We ran HSE06 on the Sn–vacancy complex (Sn_Ga–V_Ga) in wurtzite GaN (charge -1, spin 1/2, about C1 symmetry, nucleus: Ga with 4 N at 1.92 to 1.96 Å, 1.92 Å from the atom with the most spin, the lower in isotropic coupling's size of 2 such) (remark: the isotropic part lacks core polarization) and found that its smallest-magnitude principal value of the ⁶⁹Ga hyperfine tensor is -101 MHz, its intermediate-magnitude principal value of the ⁶⁹Ga hyperfine tensor is -104 MHz and its gallium-69 hyperfine parameter along the principal axis of strongest coupling is -104 MHz.
When F on O's site next to N on O's site in β-Ga2O3 in C2/m (charge +1, spin 1/2, on the O site with 3 Ga at a mean 1.91 Å and the O site with 3 Ga at a mean 1.87 Å, about C1 symmetry, nucleus: Ga with 3 O at 1.83 to 1.86 Å and 1 N at 1.89 Å, 1.89 Å from the atom with the most spin) is calculated with HSE06 (remark: the isotropic part lacks core polarization), the smallest-magnitude principal value of the ⁶⁹Ga hyperfine tensor is -113 MHz, the intermediate-magnitude principal value of the ⁶⁹Ga hyperfine tensor is -120 MHz and the gallium-69 hyperfine parameter along the principal axis of strongest coupling is -123 MHz.